Simulation summary

With PBEsol on HSE06 geometries, we obtain for Nb on Zr's site next to Y on Zr's site in monoclinic ZrO2 (space group P21/c) (charge +1, spin 1/2, about C1 symmetry, nucleus: O with 1 Nb at 1.89 Å, 1 Zr at 2.23 Å and 1 Y at 2.24 Å, 2.86 Å from the atom with the most spin) a ¹⁷O Fermi contact term of -3.29 MHz, an anisotropic part b of the ¹⁷O hyperfine interaction (A∥ = a_iso + 2b) of -6.40 MHz, an e²qQ/h for ¹⁷O of -0.41 MHz and a net unpaired spin inside the atomic Voronoi polyhedron of 0.041 electrons. Calculations on Co on the Hf site (CoHf) in ordered Hf0.5Zr0.5O2 (space group Pc, monoclinic) (polar orthorhombic phase, Hf and Zr in alternate (001) planes, charge -2, spin 3/2, about C1 symmetry, nucleus: O with 2 Zr at 1.98 to 2.08 Å and 1 Co at 2.13 Å, 2.13 Å from the atom with the most spin, mean of 2 alike) with r2SCAN on HSE06 geometries (remark: in a test radical the isotropic part was over 25% off the all-electron value) yield a ¹⁷O Fermi contact term of -12.0 MHz and an anisotropic part b of the ¹⁷O hyperfine interaction (A∥ = a_iso + 2b) of -2.59 MHz. With DD-PBE0 on HSE06 geometries, we obtain for the Ti-Li pair (Ti_Hf–Li_i) in monoclinic HfO2 (space group P2_1/c, monoclinic) (charge 0, spin 1/2, about C1 symmetry, nucleus: O with 1 Ti at 2.12 Å and 3 Hf at 2.13 to 2.22 Å, 2.12 Å from the atom with the most spin) a ¹⁷O Fermi contact term of 1.86 MHz, an anisotropic part b of the ¹⁷O hyperfine interaction (A∥ = a_iso + 2b) of -1.84 MHz, an e²qQ/h for ¹⁷O of 0.83 MHz and a net unpaired spin inside the atomic Voronoi polyhedron of 0.014 electrons. Calculations on N on O's site next to interstitial Na in α-quartz SiO2 (space group P3221) (charge -1, spin 1/2, about C1 symmetry, nucleus: O with 2 Si at 1.59 to 1.76 Å and 1 Na at 2.27 Å, 1.76 Å from the atom with the most spin) with PBEsol on HSE06 geometries (remark: this charge is never the stable one) yield a ¹⁷O Fermi contact term of -162 MHz, an anisotropic part b of the ¹⁷O hyperfine interaction (A∥ = a_iso + 2b) of -14.7 MHz, an e²qQ/h for ¹⁷O of -4.60 MHz and a net unpaired spin inside the atomic Voronoi polyhedron of 0.115 electrons. Calculations on Fe on Ga's site next to Zn on Ga's site in beta-Ga2O3 (space group C2/m) (charge +2, spin 3, on the Ga site with 4 O at a mean 1.84 Å and the Ga site with 6 O at a mean 2.00 Å, about C1 symmetry, nucleus: O with 2 Ga at 1.91 to 2.05 Å and 1 Zn at 2.00 Å, 4.7 Å from the atom with the most spin) with HSE06 (remark: the ground state is unsure) yield a ¹⁷O Fermi contact term of -11.4 MHz, an anisotropic part b of the ¹⁷O hyperfine interaction (A∥ = a_iso + 2b) of -18.8 MHz, an e²qQ/h for ¹⁷O of -9.71 MHz, an asymmetry parameter η of 0.23, a net unpaired spin inside the atomic Voronoi polyhedron of 0.725 electrons and a local s-channel spin population (PAW-sphere projection) of 0.014 electrons. Calculations on the F-Sc pair (FO–ScMg) in MgO (charge +1, spin 1/2, about C2v symmetry, nucleus: O with 6 Mg at 2.08 to 2.15 Å, 3.63 Å from the atom with the most spin, mean of 4 alike) with PBEsol on HSE06 geometries yield a ¹⁷O Fermi contact term of -15.8 MHz, an anisotropic part b of the ¹⁷O hyperfine interaction (A∥ = a_iso + 2b) of -0.23 MHz, an e²qQ/h for ¹⁷O of 0.39 MHz and a net unpaired spin inside the atomic Voronoi polyhedron of 0.004 electrons. Calculations on Tc on the Ti site (TcTi) in tetragonal TiSrO3 (charge 0, spin 3/2, about C1 symmetry, nucleus: O with 2 Ti at 1.88 to 2.04 Å and 2 Sr at 2.66 to 2.70 Å, 4.4 Å from the atom with the most spin) with DD-PBE0 on HSE06 geometries (remark: some of the distortion may be the host's own) yield a ¹⁷O Fermi contact term of -0.20 MHz, an anisotropic part b of the ¹⁷O hyperfine interaction (A∥ = a_iso + 2b) of -0.41 MHz, an e²qQ/h for ¹⁷O of -0.90 MHz and a net unpaired spin inside the atomic Voronoi polyhedron of 0.006 electrons. With PBEsol on HSE06 geometries, we obtain for Ru on the Al site (RuAl) in alpha-Al2O3 (space group R-3c, rhombohedral) (charge +2, spin 3/2, about C3 symmetry, nucleus: O with 3 Al at 1.91 to 2.08 Å and 1 Ru at 1.96 Å, 1.96 Å from the atom with the most spin, mean of 3 alike) a ¹⁷O Fermi contact term of -1.11 MHz, an anisotropic part b of the ¹⁷O hyperfine interaction (A∥ = a_iso + 2b) of 2.62 MHz, an e²qQ/h for ¹⁷O of -3.08 MHz and a net unpaired spin inside the atomic Voronoi polyhedron of 0.086 electrons. Calculations on Cr on the In site (CrIn) in bixbyite In2O3 (space group Ia-3, cubic) (charge +2, spin 1/2, on the In site with 6 O at a mean 2.19 Å, about C2 symmetry, nucleus: O with 1 Cr at 1.82 Å and 3 In at 2.32 to 2.36 Å, 1.82 Å from the atom with the most spin, mean of 2 alike) with HSE06 yield a ¹⁷O Fermi contact term of -0.10 MHz, an anisotropic part b of the ¹⁷O hyperfine interaction (A∥ = a_iso + 2b) of -8.94 MHz, a net unpaired spin inside the atomic Voronoi polyhedron of 0.015 electrons and a p-orbital spin population in the atom's PAW sphere of 0.003 electrons. With HSE06, we obtain for F on O's site next to N on O's site in ZrSiO4 (space group I41/amd) (charge -1, spin 1/2, about Cs symmetry, nucleus: O with 1 Si at 1.63 Å and 2 Zr at 2.18 to 2.32 Å, 2.32 Å from the atom with the most spin) (remark: this charge is never the stable one) a ¹⁷O Fermi contact term of 1.52 MHz, an anisotropic part b of the ¹⁷O hyperfine interaction (A∥ = a_iso + 2b) of -0.77 MHz, an e²qQ/h for ¹⁷O of -3.33 MHz, an asymmetry parameter η of 0.75, a net unpaired spin inside the atomic Voronoi polyhedron of 0.011 electrons and a p-orbital spin population in the atom's PAW sphere of -0.001 electrons. Calculations on P on Si's site next to a vacancy of O in HfSiO4 (space group I41/amd) (charge 0, spin 1/2, about Cs symmetry, nucleus: O with 1 P at 1.61 Å and 2 Hf at 2.25 to 2.31 Å, 2.25 Å from the atom with the most spin) with PBEsol on HSE06 geometries (remark: this charge is never the stable one) yield a ¹⁷O Fermi contact term of 3.26 MHz, an anisotropic part b of the ¹⁷O hyperfine interaction (A∥ = a_iso + 2b) of 0.19 MHz, an e²qQ/h for ¹⁷O of -4.59 MHz and a net unpaired spin inside the atomic Voronoi polyhedron of 0.006 electrons. Calculations on Mo on the Ti site (MoTi) in rutile TiO2 (charge 0, spin 1, about C2h symmetry, nucleus: O with 2 Ti at 1.96 to 1.97 Å and 1 Mo at 1.99 Å, 1.99 Å from the atom with the most spin, mean of 2 alike) with DD-PBE0 on HSE06 geometries yield a ¹⁷O Fermi contact term of 2.78 MHz, an anisotropic part b of the ¹⁷O hyperfine interaction (A∥ = a_iso + 2b) of -1.69 MHz, an e²qQ/h for ¹⁷O of 1.57 MHz and a net unpaired spin inside the atomic Voronoi polyhedron of 0.028 electrons.